{"compound": "Zn₃SeTe₂", "space_group": "I4̄m2, tetragonal", "method": "DFT (LDA)", "lowest Γ-point phonon frequency excluding acoustic modes (imaginary reported as negative) [cm^-1]": 45.13}
{"compound": "bismuth telluride", "system": "freestanding sheet, isotropic in-plane strain of -1%", "method": "DFT-PBEsol", "lowest Γ-point phonon frequency excluding acoustic modes (imaginary reported as negative) [cm^-1]": 38.62}